At the TASK level, interstitial O near the interface of Al2O3 on Ga-terminated GaAs(001) (0.7 Å into the GaAs from interface 2, the lower cation-terminated (001) face of GaAs against Al2O3, bonded to 4 Al at charge 0, bonded to 2 Al at charge -2) (remark: one site in one model; the defect moves or rebonds away from this site; its depth differs with its charge; the same calculation in HSE06 missed its lab check) shows a transition level above valence band of GaAs (0/-2) of 0.55 eV.